Simulation summary

Within MACE-MPA-0 (machine-learned potential), a Pt_Cu center in Ti2CuSn (space group P4/mmm, No. 123) (1 in 8) is found to have a substitution energy of -1.5 eV.
Within DFT (PBEsol), V substituting for Mo (site 2 of 2) in K2Mo3As3 (space group P-6m2) (1 in 12) is found to have a substitution energy of -0.1 eV.
Sb substituting for Ge in Zr3TiVGe3 (space group P-31m) (1 in 12) was studied in DFT (PBEsol), where its substitution energy equals 0.6 eV.
A Sn_Al center in SrAl2Te4 (space group Cccm, No. 66) (1 in 8) was studied in r2SCAN meta-GGA, where its substitution energy equals 1.6 eV.
Within r2SCAN meta-GGA, a Mn_Ir center (site 1 of 2) in Ti6Ir7Al16 (space group Fm-3m, No. 225) (1 in 7) is found to have a substitution energy of 2.7 eV.
Within DFT (PBEsol), a Cu_Pd center in PdTeI (space group P42/mmc, No. 131) (1 in 8) is found to have a substitution energy of 0.9 eV.
Within PET-OMat-S (machine-learned potential), an Au_Rh center in Y2IrRh (space group P4/mmm, No. 123) (1 in 8) is found to have a substitution energy of 0.0 eV.
Within r2SCAN+D3(BJ), K substituting for Ba in Ba2TiRuO6 (space group Cmmm) (1 in 6) (remark: doubtful: it includes the strain energy of another functional's geometry) is found to have a substitution energy of 3.3 eV.
A Ni_Cu center in CsCu4S3 (space group P4/mmm, No. 123) (1 in 16) was studied in r2SCAN meta-GGA, where its substitution energy equals 0.0 eV.
Zn substituting for Ga in CrGaF4 (space group C2/c) (1 in 6) was studied in DFT (PBEsol), where its substitution energy equals 0.8 eV.
Within rMS-RPBEl, a Cd_Al center (site 3 of 4) in GaAl2N2As (space group P3m1, No. 156) (1 in 16) (remark: doubtful: it includes the strain energy of another functional's geometry) is found to have a substitution energy of 2.0 eV.
An Al_Cd center in alpha-cadmium diphosphide (1 in 8) was studied in BLYP (remark: doubtful: it includes the strain energy of another functional's geometry), where its substitution energy equals 0.2 eV.
Substitutional Na on the Sc site in B1 ScSe (1-in-16 replacement) was studied in DFT-LDA (remark: doubtful: it includes the strain energy of another functional's geometry), where its substitution energy equals 0.2 eV.
Within HSE06 hybrid DFT, a Ge_In center in Ba5Pt2In (space group Fmmm, No. 69) (1 in 4) is found to have a substitution energy of -0.2 eV.
A Bi_S center in GaS (gallium monosulfide) (space group R-3m, No. 166) (1 in 26) was studied in r2SCAN+D3(BJ), where its substitution energy equals 3.1 eV.
Within DFT (PBEsol), Au substituting for Pt in Ba2PtZn2 (space group C2/m) (1 in 6) is found to have a substitution energy of 0.3 eV.
Ga substituting for Cd (site 2 of 2) in Mg3Cd2HgS6 (space group Cm) (1 in 6) was studied in DFT (PBEsol), where its substitution energy equals 0.8 eV.
A Ge_P center (next to 2 Al, 1 Ga and 1 P) in GaAlP2 (space group C2/m, No. 12) (1 in 16) was studied in PET-OMAD-S+D3(BJ) (machine-learned potential), where its substitution energy equals 1.1 eV.
Within r2SCAN meta-GGA, Zn substituting for Mg in MgAu5Ag2 (space group C2/m) (1 in 4) is found to have a substitution energy of 1.1 eV.
Within BLYP, Pb substituting for Al in Ni4Al (space group C2/m) (1 in 6) (remark: doubtful: it includes the strain energy of another functional's geometry) is found to have a substitution energy of 3.4 eV.
Within r2SCAN+rVV10, an Ag_Al center in 3R-copper aluminum dioxide (1 in 16) is found to have a substitution energy of 9.1 eV.
Al substituting for Si (site 6 of 14) in GeSi7 (space group P1) (1 in 28) was studied in r2SCAN meta-GGA (remark: doubtful), where its substitution energy equals 0.7 eV.
Within r2SCAN meta-GGA, Ca substituting for Mg in MgCdZnO3 (space group C2/m) (1 in 6) is found to have a substitution energy of -0.7 eV.
A Ga_Ge center in Sr2GeAsSb (space group P-1, No. 2) (1 in 6) was studied in PET-MAD-S 1.6 (machine-learned potential), where its substitution energy equals -0.4 eV.